α-Al2O3, complex of zirconium replacing aluminum and silicon replacing aluminum, charge -1, spin 1/2, about C1 symmetry, nucleus: Al with 6 O at 1.73 to 2.03 Å, 2.89 Å from the atom with the most spin
functional: DFT-HSE06
remark: this charge is never the stable one; the isotropic part lacks core polarization
isotropic ²⁷Al hyperfine coupling a: 27.6 MHz
axial ²⁷Al hyperfine coupling b (A∥ = a + 2b): 0.79 MHz

2H-AlN, ruthenium replacing aluminum, charge +2, spin 1/2, about Cs symmetry, nucleus: Al with 4 N at 1.86 to 1.96 Å, 3.05 Å from the atom with the most spin, mean of 2 alike
functional: r²SCAN on HSE06 geometries
remark: the isotropic part lacks core polarization
isotropic ²⁷Al hyperfine coupling a: 4.58 MHz
axial ²⁷Al hyperfine coupling b (A∥ = a + 2b): 1.09 MHz